Formula & System & Functional & Remark & Distance between the recoiling atom and its original site 313.14 fs into the recoil [Å] & Distance between the recoiling atom and its original site 470.82 fs into the recoil [Å] & Distance between the recoiling atom and its original site 702.04 fs into the recoil [Å] \\
\hline
SiO2 & recoiling O atom, α-quartz structure, bonded to 2 Si, 180-atom cell at 0 K, kicked about 3° off the line of one of its bonds, towards that neighbour, 3° from pointing at a bonded neighbour, 71° from the c axis, on a line that passes 0.1 Å from the Si atom 1.6 Å ahead, one trajectory after a recoil of 51.4 eV & r2SCAN molecular dynamics & the pseudopotentials are a few % off in the closest collision & 3.80 & 3.72 & 3.84 \\